First-principles data

- clean GaAs(110), surface As atom (bonded to H and 3 Ga; 0.4 Å below the adsorbate-free surface's top heavy atom) beside the adsorbed product of the step MeOH → OMe* + H* (MeOH dissociates at a bond to H), adsorbed at an areal density of 0.74/nm²: HSE06 ΔSCF on r²SCAN+rVV10 geometries (remark: its lab check passed, but had no case like this; its calibration, in a metal, may not carry over; the product may have lower forms) As 3d5/2 core-level binding energy (CLBE, from the surface's pre-adsorption vacuum level, aligned to one measured peak) 46.38 eV